rev-vdW-DF2 run on α-cristobalite SiO2(101) with 4.9 single silanols per nm², band of the Si-O stretch of OH bonded to Si (mixed with the bend of OH bonded to Si; motion of the slab's own bonds; 5 modes per cell) at the reacting site before the step O-H* + Hf(NEtMe)4 → O-Hf(NEtMe)3* + HNEtMe, 1.6 nm² cell (remark: such values missed their lab check in r2SCAN+rVV10) finished: intensity-weighted band centre (harmonic) = 894 cm⁻¹
DFT (PBEsol) run on m-HfO₂(001), aminated, with bridging NH₂ and bridging OH densities of 3.8 and 3.8 per nm² respectively, band of the rock of CH3 bonded to Si (the highest in wavenumber of 3 such; 3 modes per cell) at the reacting site after the step N-H* + SiMe3(NMe2) → N-SiMe3* + HNMe2, 1.1 nm² supercell (remark: such values missed their lab check in r2SCAN+rVV10; the product may have lower forms) finished: intensity-weighted band centre (harmonic) = 847 cm⁻¹
r2SCAN+rVV10 run on hydroxylated α-Al₂O₃(0001) surface with 15.3 bridging OH groups per nm², gain peak (mostly the umbrella of CH3 bonded to Al) in the infrared difference spectrum (after less before, reacting groups only, field normal to the surface, 20 cm-1 line width) of the step O-SiMe3* + AlMe3 → O-AlMe2* + SiMe4 (earlier: SiMe3(NMe2) binds at O-H and loses NMe2 as HNMe2), 1.4 nm² supercell (remark: such values missed their lab check in r2SCAN+rVV10; the product may have lower forms) finished: band position (harmonic approximation) = 1221 cm⁻¹
DFT (PBEsol) run on (2×1) reconstruction of clean Si(001), band of the Si-H stretch of SiH bonded to three Si (one mode per cell) at the reacting site after the step GeH3CH3(g) → GeH2CH3* + H* (at the two atoms of one dimer (bare Si and bare Si)), 2.4 nm² supercell (remark: the product may have lower forms) finished: band position (harmonic approximation) = 2087 cm⁻¹
PBEsol at r2SCAN's lattice run on gallium arsenide (GaAs), Si_Ga–O_As pair, charge +2, Cs symmetry, local vibrational mode: the 3rd highest of 4 finished: harmonic frequency calculated in the 64-atom host supercell with one k-point = 385 cm⁻¹
rev-vdW-DF2 run on bare Au(111), band of the skeletal bend at N bonded to two Au and two C (mixed with the antisymmetric Au-N stretch of N bonded to two Au and two C; the lower in wavenumber of 2 such; one mode per cell) at the reacting site after the step SiMe3(NMe2) → SiMe3* + NMe2*, 1.2 nm² cell (remark: such values missed their lab check in r2SCAN+rVV10; the real surface's full reconstruction is left out; the product may have lower forms) finished: band position (harmonic approximation) = 361 cm⁻¹
DFT (PBEsol) run on GaN(101̄0) with all Ga on-top sites singly occupied by NH₂ and all N on-top sites by H, band of the N-H stretch of hydrogen-bonded NH2 bonded to Ga (one mode per cell) at the reacting site after the step N-H* + SiMe3(NMe2) → N-SiMe3* + HNMe2, 1.0 nm² supercell (remark: another conformer than in r2SCAN+rVV10; the product may have lower forms) finished: band position (harmonic approximation) = 3260 cm⁻¹
HSE06-D3(BJ) run on β-Si₃N₄(101̄0) with NH₂ and NH coverages of 4.5 and 4.5 nm⁻², band of the rock of CH3 bonded to Si (mixed with the antisymmetric Si-C stretch of CH3 bonded to Si; the 2nd highest in wavenumber of 3 such; 2 modes per cell) at the reacting site after the step N-H* + SiMe3(NMe2) → N-SiMe3* + HNMe2, 1.3 nm² supercell (remark: such values missed their lab check in r2SCAN+rVV10; the product may have lower forms) finished: intensity-weighted band centre (harmonic) = 782 cm⁻¹
r2SCAN meta-GGA run on rutile germanium dioxide, N_O–Ga_Ge pair, charge +4, C1 symmetry, further mode above the host's phonon bands: the 3rd highest of 3, largest on an O with 3 Ge as neighbours finished: harmonic wavenumber ν̃ = 887 cm⁻¹
DFT (PBEsol) run on clean (111) surface of iridium, band of the bend of IrH bonded to 9 Ir and Si (the lower in wavenumber of 2 such; one mode per cell) at the reacting site after the step SiH3* → SiH2* + H* (earlier: SiH4 dissociates at its bond to H), 1.0 nm² supercell (remark: such values missed their lab check in r2SCAN+rVV10; one H had left the Si atom beforehand, which the equation doesn't show; the product may have lower forms) finished: band position (harmonic approximation) = 320 cm⁻¹
r2SCAN+rVV10 run on ruthenium(0001) carrying a quarter monolayer of oxygen in hcp hollows, (2×2), band of the antisymmetric C-H stretch of CH3 bonded to O (2 modes per cell) at the reacting site after the step MeOH → OMe* + H* (MeOH dissociates at a bond to H), 1.0 nm² supercell (remark: such values missed their lab check in r2SCAN+rVV10; the product may have lower forms) finished: intensity-weighted band centre (harmonic) = 3100 cm⁻¹, ν_anh (Morse estimate) = 2970 cm⁻¹, harmonic frequency with H replaced by D = 2302 cm⁻¹
r2SCAN meta-GGA run on indium phosphide (InP), Si_In–Be_In pair, charge 0, Cs symmetry, local vibrational mode: the 9th highest of 12 found about its light atoms, in a phonon gap (remark: its lab check passed, but had no case like this; further local modes may be missing; the cell may be too small) finished: harmonic wavenumber ν̃ = 242 cm⁻¹
rev-vdW-DF2 run on anatase TiO₂(001) with a terminal OH density of 4.7 nm⁻², band of the O-H stretch of OH bonded to Ti (one mode per cell), 1.3 nm² supercell (remark: such values missed their lab check in r2SCAN+rVV10; the real surface's full reconstruction is left out) finished: band position (harmonic approximation) = 3676 cm⁻¹